{"compound": "RbAgHgS2", "space_group": "Cmme", "method": "r²SCAN", "electronic permittivity": 5.29}
{"compound": "IrSiS", "space_group": "P21/c", "method": "HSE", "calculated least direct gap [eV]": 1.94}
{"compound": "PrIr2Si2", "space_group": "P4/nmm", "method": "r²SCAN", "density [g/cm³]": 11.16, "energy above competing phases [meV/atom]": 27, "states at Fermi level [per eV per atom]": 0.49}
{"compound": "LiTiO(BO3)", "space_group": "Pnma", "method": "r²SCAN", "volume [Å³/atom]": 9.5}